Calculations on the reaction O-H* + HfCl4 → O-HfCl3* + HCl at a full inhibitor layer of octylphosphonic acid (bound by OctPO3H2 + OH* → PC8H17O3* + H* + H2O; 5.0 per nm²) on amorphous HfO₂ film surface with an areal OH density of 6.7/nm² (10 Pa gas pressure, 1.19 nm² cell) with transition-state theory on ωB97M-V//r2SCAN+rVV10 (remark: not checked against measurements; a surface atom is drawn up, over an unknown barrier; from a constrained structure, not a true saddle; one patch of a glass that a learned potential made; the reference layer relaxed to a lower form; with estimated vibrations) yield a log10 of the rate constant from the adsorbed state in s⁻¹ at 250 °C of -37.3.